First-principles data

At the r2SCAN meta-GGA level, the (001) face of α-molybdenum disilicide (slab: large) shows a *H2O adsorption energy ΔE from r2SCAN of -0.32 eV.
According to r2SCAN meta-GGA, the (001) face of Mo2 Si1 (space group P4/nmm, no. 129) (slab: large) has a *H2O adsorption energy ΔE from r2SCAN of -0.32 eV.
According to r2SCAN meta-GGA, the (110) surface of W2Os (space group P42/mnm) (slab: large) has a *H2O adsorption energy ΔE from r2SCAN of -1.19 eV, a *NH3 adsorption energy ΔE from r2SCAN of -1.64 eV and an adsorption energy of H2O relative to that of NH3 at the r²SCAN level of 0.45 eV.
At the r2SCAN meta-GGA level, the (001) face of Mo6 Os1 (space group C2/m, no. 12) (slab: large) shows a *H2O adsorption energy ΔE from r2SCAN of -0.51 eV, a *NH3 adsorption energy ΔE from r2SCAN of -0.96 eV and an adsorption energy of H2O relative to that of NH3 at the r²SCAN level of 0.46 eV.
At the r2SCAN meta-GGA level, B2 Ir1 Rh1 (space group P-6m2, no. 187) (slab: large) shows a *H2O adsorption energy ΔE from r2SCAN of -0.60 eV.
At the r2SCAN meta-GGA level, Ir2 Si1 (space group Fm-3m, no. 225) (slab: large) (remark: −0.66 eV on another face) shows a *H2O adsorption energy ΔE from r2SCAN of -0.44 eV.
At the r2SCAN meta-GGA level, the (0001) face of Co15 Ir1 Pt56 (space group P-31m, no. 162) shows a *H2O adsorption energy ΔE from r2SCAN of -0.69 eV, a *NH3 adsorption energy ΔE from r2SCAN of -1.51 eV and an adsorption energy of H2O relative to that of NH3 at the r²SCAN level of 0.83 eV.
At the r2SCAN meta-GGA level, the (0001) face of Au1 Cu1 O2 (space group R-3m, no. 166) (slab: large) shows a *H2O adsorption energy ΔE from r2SCAN of -0.28 eV.